Calculated properties

r²SCAN+rVV10 gives Sm-substituted m-phase ZrO₂ (P21/c) with a Sm cation fraction of 6.25% and a compensating O-vacancy fraction of 1.56% (no applied stress, one SQS realization with cell contents Zr₃₀Sm₂O₆₃) a mean Born effective charge of Sm of 4.03 e, a mean Born effective charge of Zr of 5.27 e and a mean Born effective charge of O of -2.64 e.